r²SCAN gives the 193Ir Mössbauer spectrum of Ba2Cu2IrO6 (space group C2/m) an Ir Mössbauer shift δ (w.r.t. Ir metal) of 0.08 mm/s.
HSE06 predicts that Ca2Ag3RuO6 (space group C2/m) has a computed VBM–CBM gap of 1.94 eV.
r²SCAN+U shifted to the HSE06 gap gives TlMnO3 (space group C2/c) a computed absorption onset relative to the band gap of 0.22 eV, a direct-transition absorption onset at α = 10 × 10⁴ cm⁻¹ of 2.28 eV, a direct contribution to the absorption coefficient at 589 nm of 4.0 per μm and a limiting efficiency of a 0.5-micrometre-thick solar cell based on the direct absorption spectrum of 25.4 %.
r²SCAN+rVV10 gives Cs3Fe2S4 (space group Pnma) an energy above the hull (EAH) of 0.0 meV/atom, an atomization energy per atom of 3.88 eV atom⁻¹ and a density ρ of 3.98 g/cm3.
r²SCAN predicts that Mg2Zr3Au3 (space group P63/mcm) has a ħω_p of 2.13 eV, a root mean square (RMS) electron velocity on the Fermi surface of 2.60 ×10⁵ m/s, a ρ_0λ product of 30.3 ×10⁻¹⁶ Ω m², a minimum unscreened plasma frequency of 1.69 eV, a largest principal plasma frequency of 2.81 eV and a ρλ product along the best axis of 18.9 ×10⁻¹⁶ Ω m².
r²SCAN+U+rVV10 gives ZnCo2Cl6 (space group C2/c) a magnitude of the Co quadrupole coupling constant of 42.7 MHz and a highest Co NQR frequency of 9.13 MHz.
r²SCAN+U shifted to the HSE06 gap predicts that CsWH2F8 (space group P-1) has a long-wavelength limit of the optical refractive index n_∞ of 1.47, an ion-clamped dielectric constant of 2.17, a n at 589 nm of 1.49, a Δn (long-wavelength limit) of 0.042, a birefringence at 589 nm of 0.044 and a direct-transition absorption onset at α = 1 × 10⁴ cm⁻¹ of 6.15 eV.
r²SCAN predicts that YPdTeO6 (space group P-31c) has a Te 5p electron count per atom (filled states) of 1.2, a tellurium 5p band centre (filled states only, valence band top at zero) of -6.95 eV, an O 2p electron count per atom (filled states) of 5.0 and an oxygen 2p band centre (filled states only, valence band top at zero) of -4.10 eV.
r²SCAN gives TaCrSi4 (space group C2/m) a computed band-gap energy (incl. SOC) of 0.00 eV.
r²SCAN gives Ca5Au2Ge2 (space group Cmce) an Au 5d electron count per atom (filled states) of 9.9, an occupied Au 5d band centre relative to E_F of -4.74 eV, a Ge 4s electron count per atom (filled states) of 1.7, an occupied Ge 4s band centre relative to E_F of -8.02 eV, a Ge 4p electron count per atom (filled states) of 4.0 and an occupied Ge 4p band centre relative to E_F of -1.73 eV.
r²SCAN predicts that CaMg5 (space group P6/mmm) has a density of states at the Fermi level of 0.52 per eV per atom.
r²SCAN+rVV10 gives AuF3 (gold(III) fluoride) (space group P6122) an energy separation ΔE to the next valence band of 0.00 eV.